Calculated properties

1. cubic Mg₄Al₆O₁₂S [I-43m], at the lattice parameters of Cd₄Al₆O₁₂S: PW91 mean electron mass 0.38 electron masses
2. wurtzite CdTe [P6₃mc], under uniaxial strain of -0.5% in the [1-100] direction: LDA mean electron mass 0.06 electron masses [observed: unstrained CdTe (F-43m): electron mass 0.11 m_e (298 K)]
3. orthorhombic ordered WS₀.₅Se₁.₅ [Pmn2₁], -1.5% isotropic strain within the (001) plane: PBE+D3(BJ) (remark: doubtful) mean electron mass 0.41 electron masses
4. orthorhombic YScBN₃ [Imm2]: rSCAN mean electron mass 0.43 electron masses